{"compound": "corundum-type gallium(III) oxide", "system": "molybdenum on the gallium site", "method": "DD-RSH-CAM", "remark": "this charge state isn't settled", "d_min(Mo–O), q = 0 [angstrom]": 2.07, "off-center displacement of Mo (charge state 0) [angstrom]": 0.06}
{"compound": "cubic SrTiO3", "space_group": "Pm-3m", "system": "Mo on Ti's site", "method": "DD-RSH-CAM", "d_min(Mo–O), q = +2 [angstrom]": 1.89, "off-center displacement of Mo (charge state +2) [angstrom]": 0.00, "d_min(Mo–O), q = +1 [angstrom]": 1.87, "off-center displacement of Mo (charge state +1) [angstrom]": 0.00, "d_min(Mo–O), q = 0 [angstrom]": 1.97, "off-center displacement of Mo (charge state 0) [angstrom]": 0.00}